Calculated properties

ZrW2O8 (space group C2/m) | r²SCAN+rVV10 | single-crystal elastic constant C46 -12.9 GPa
RbNaTl2Br8 (space group I-4) | r²SCAN+rVV10 | effective mass of holes in the a–b plane 2.7 m₀
MnCoIr6 (space group P4/mmm) | r2SCAN meta-GGA | shortest Ir–Ir bond length 2.66 angstrom | nearest-neighbour Co–Ir distance 2.67 angstrom | nearest-neighbour Mn–Ir distance 2.69 angstrom
TiNbRhIr (space group I-4m2) | r2SCAN meta-GGA | n(Ti 3d) per atom summed over filled states 2.8 | EF-referenced center of mass of the occupied Ti 3d partial DOS -2.26 eV | n(Nb 4d) per atom summed over filled states 4.2 | EF-referenced center of mass of the occupied Nb 4d partial DOS -2.91 eV | n(Rh 4d) per atom summed over filled states 8.3 | EF-referenced center of mass of the occupied Rh 4d partial DOS -3.12 eV